crystal & symmetry & functional & result \\
\hline
germanium arsenide & P6$_3$/mmc, no. 194 & optB86b-vdW & formation energy -0.02 eV per atom \\
Tl$_4$SnSe$_3$S & P-1, no. 2 & r2SCAN & formation energy -0.50 eV per atom \\
MgBe$_4$TeSe$_4$ & P2$_1$, no. 4 & HSEsol & magnetic moment per atom 0.00 μB/atom \\
LaRu$_2$As$_2$ & I4/mmm, no. 139 & r2SCAN+rVV10 & formation energy -0.87 eV per atom \\
LuRhAs & P-62m & r2SCAN & crystal density 11.18 g/cm3; atomization energy per atom 5.41 eV per atom; Fermi-level density of states 0.64 per eV per atom \\
InPaF$_8$ & P-4, no. 81 & r2SCAN+rVV10 & crystal density 6.97 g/cm3; atomization energy per atom 5.22 eV per atom \\
LiTiO$_2$ & I4$_1$/a, no. 88 & r2SCAN+U & formation energy -2.84 eV per atom \\
LaAu & Pm-3m & PBE & calculated bandgap energy 0.00 eV \\